When ordered Mg₀.₂₅Zn₀.₇₅S₀.₇₅Se₀.₂₅ in R3m is calculated with r2SCAN, the cell volume per atom is 21.1 Å³ per atom. We ran rVV10 on ordered HfS₀.₆SeTe₀.₄ in P3m1 (ε_biax = +1.5% in the (0001) plane) and found that its density of states within about 0.4 eV of the Fermi energy is 0.244 states/eV per atom, its strain energy is 3.789 meV per atom and its average in-plane stress (σ_xx + σ_yy)/2 (tensile > 0) is 1.651 GPa. We ran PET-OMat-S (machine-learned potential) on magnesium cadmium zinc selenide (MgCd₃Zn₂Se₆) in P3m1 (ε_biax = +0.8% in the (11-20) plane) and found that its cell volume per atom is 27.5 Å³ per atom. When PbMg₂GeP₄ in I-4 is calculated with MACE-MPA-0 (machine-learned potential), the elastic stiffness coefficient c44 is 25.02 GPa, the Poisson's ratio (Voigt–Reuss–Hill average) is 0.367, the isotropic aggregate V_P is 4.848 km s⁻¹, the transverse elastic wave velocity in the polycrystal is 2.222 km s⁻¹ and the θ_D from the mean sound velocity is 255.8 K. When vanadium ruthenium cobalt silicide (VRuCoSi₃) in R3m (under 12 GPa pressure) is calculated with LDA, the density of states within about 0.2 eV of the Fermi energy is 0.699 states/eV per atom. We ran HISS on intermetallic VCo in Pm-3m (remark: without LO-TO splitting) and found that its ω_max(Γ) is 280 cm-1. We ran optB88-vdW on CrB-type TaB ([001] axis strained uniaxially by -0.75%) and found that its density of states within about 0.2 eV of the Fermi energy is 0.221 states/eV per atom, its ⟨v_F⟩ is 6.332 10⁵ m/s, its strain energy is 0.916 meV per atom and its uniaxial stress (tension positive) is -3.386 GPa. When layered perovskite Nb₂Sr₂O₇ in Cmc2₁ is calculated with PBEsol, the static dielectric constant ε_0 is 54.0. Experiment gives Nb2Sr2O7 (Cmc21) a static permittivity of 48 (at 10 kHz). We ran r2SCAN on Ba4SeTe3 in Cmmm and found that its cell volume per atom is 42.2 Å³ per atom. When HfTeSe in C2/m (under 4 GPa pressure) is calculated with SCAN+rVV10, the density of states within about 0.2 eV of the Fermi energy is 0.132 states/eV per atom. When Fe5Ga in C2/m (+0.8% uniaxial strain along [010]) is calculated with PBEsol, the frequency of the lowest Γ-point optical mode (negative values denote imaginary frequencies) is 132.1 cm-1. When cesium gold chloride (Cs₅AuCl₄) in I4/mmm (at the lattice parameters of Cs₅AuBr₄) is calculated with TASK, the calculated minimum direct band gap is 4.801 eV. When intermetallic Nb₃Ru₆In₂Ga in Immm is calculated with r²SCAN+SOC, the ΔH_f is -0.44 eV per atom. We ran DD-PBE0+SOC on ordered In₀.₄Al₀.₆As in I-4m2 and found that its calculated bandgap is 1.25 eV. We ran SG4 on InGa3As2Sb2 in Amm2 and found that its ΔH_f is -0.10 eV per atom. When Ga₆Se₅S in P3m1 is calculated with HISS, the calculated minimum direct band gap is 2.283 eV.